Calculated properties

r2SCAN meta-GGA run on face-centered cubic aluminum, ε_biax = -1.5% in the (001) plane finished: resistivity times mean free path, ρλ (in the basal plane) = 5.474 10⁻¹⁶ Ω m², resistivity times mean free path, ρλ (along c) = 5.194 10⁻¹⁶ Ω m²
r2SCAN meta-GGA run on AlB2-type MgB2 [P6/mmm], +0.8% uniaxial strain along [0001] finished: resistivity times mean free path, ρλ (in the basal plane) = 8.506 10⁻¹⁶ Ω m², resistivity times mean free path, ρλ (along c) = 11.57 10⁻¹⁶ Ω m², energy relative to the unstrained cell = 0.541 meV/atom, uniaxial stress, positive in tension = 2.006 GPa
r2SCAN meta-GGA run on TiTaN2 [P-6m2], cell parameters taken from HfTaN2 finished: resistivity times mean free path, ρλ (in the basal plane) = 18.72 10⁻¹⁶ Ω m², resistivity times mean free path, ρλ (along c) = 7.641 10⁻¹⁶ Ω m²
r2SCAN meta-GGA run on fcc calcium [Fm-3m], ε_biax = -4.5% in the (001) plane finished: resistivity times mean free path, ρλ (in the basal plane) = 12.86 10⁻¹⁶ Ω m², resistivity times mean free path, ρλ (along c) = 13.18 10⁻¹⁶ Ω m², energy relative to the unstrained cell = 12.82 meV/atom, mean in-plane stress, positive in tension = -1.184 GPa
GGA-PBEsol run on AgCu2Sb [P-6m2], cell parameters taken from InCu2Sb finished: resistivity times mean free path, ρλ (in the basal plane) = 8.583 10⁻¹⁶ Ω m², resistivity times mean free path, ρλ (along c) = 7.713 10⁻¹⁶ Ω m²
GGA-PBEsol run on TiTa2Al [P4/mmm], cell parameters taken from TiW2Al finished: resistivity times mean free path, ρλ (in the basal plane) = 9.165 10⁻¹⁶ Ω m², resistivity times mean free path, ρλ (along c) = 8.185 10⁻¹⁶ Ω m²
GGA-PBE run on rock-salt tantalum carbide [Fm-3m], uniaxially strained by +3.6% along [001] finished: resistivity times mean free path, ρλ (in the basal plane) = 7.104 10⁻¹⁶ Ω m², resistivity times mean free path, ρλ (along c) = 7.417 10⁻¹⁶ Ω m², energy relative to the unstrained cell = 24.94 meV/atom, uniaxial stress, positive in tension = 19.98 GPa
GGA-PBEsol run on 4H-silver finished: resistivity times mean free path, ρλ (in the basal plane) = 8.315 10⁻¹⁶ Ω m², resistivity times mean free path, ρλ (along c) = 8.743 10⁻¹⁶ Ω m²
GGA-PBEsol run on LaGa2 [P6/mmm] finished: resistivity times mean free path, ρλ (in the basal plane) = 15.49 10⁻¹⁶ Ω m², resistivity times mean free path, ρλ (along c) = 20.91 10⁻¹⁶ Ω m²
GGA-PBEsol run on α-titanium [P63/mmc], at 1.5 GPa finished: resistivity times mean free path, ρλ (in the basal plane) = 12.24 10⁻¹⁶ Ω m², resistivity times mean free path, ρλ (along c) = 9.664 10⁻¹⁶ Ω m²
r2SCAN meta-GGA run on PtCu3 [Pm-3m], [001] axis strained by +2.4%, remaining dimensions unchanged finished: resistivity times mean free path, ρλ (in the basal plane) = 8.906 10⁻¹⁶ Ω m², resistivity times mean free path, ρλ (along c) = 9.192 10⁻¹⁶ Ω m², energy relative to the unstrained cell = 4.982 meV/atom, uniaxial stress, positive in tension = 5.266 GPa
WC run on Li (lithium metal) [Im-3m], ε_biax = +0.8% in the (001) plane finished: resistivity times mean free path, ρλ (in the basal plane) = 9.394 10⁻¹⁶ Ω m², resistivity times mean free path, ρλ (along c) = 9.367 10⁻¹⁶ Ω m²
GGA-PBEsol run on B2 ruthenium aluminide, ε_biax = -3% in the (001) plane finished: resistivity times mean free path, ρλ (in the basal plane) = 5.316 10⁻¹⁶ Ω m², resistivity times mean free path, ρλ (along c) = 5.663 10⁻¹⁶ Ω m², energy relative to the unstrained cell = 27.61 meV/atom, mean in-plane stress, positive in tension = -11.40 GPa
GGA-PBEsol run on Nb2B [P-3m1], on the lattice of Nb2C finished: resistivity times mean free path, ρλ (in the basal plane) = 8.375 10⁻¹⁶ Ω m², resistivity times mean free path, ρλ (along c) = 14.63 10⁻¹⁶ Ω m²
GGA-PBE run on MoP (molybdenum phosphide) [P-6m2], at 8 GPa finished: resistivity times mean free path, ρλ (in the basal plane) = 12.45 10⁻¹⁶ Ω m², resistivity times mean free path, ρλ (along c) = 8.884 10⁻¹⁶ Ω m²
GGA-PBEsol run on Ti2CO [R-3m], cell parameters taken from Ti2CN finished: resistivity times mean free path, ρλ (in the basal plane) = 6.646 10⁻¹⁶ Ω m², resistivity times mean free path, ρλ (along c) = 17.51 10⁻¹⁶ Ω m²
GGA-PBEsol run on γ-titanium aluminide finished: resistivity times mean free path, ρλ (in the basal plane) = 7.918 10⁻¹⁶ Ω m², resistivity times mean free path, ρλ (along c) = 10.49 10⁻¹⁶ Ω m²